Crystal	System	Theory	Remark	log10 γ (reaction probability per gas-phase collision with the surface, no blocking by the layer, 300 °C)
(CH3)2NNH2* dissociating to N(CH3)2* + NH2* on Mo(110) carrying 2.3 preadsorbed (EtCp) per square nanometre	in-plane cell area 1.75 nm²	harmonic transition-state theory on RPBE//rev-vdW-DF2	any barrier to entering the layer is left out; may be too fast, as any rise to the separated fragments isn't counted	-16.5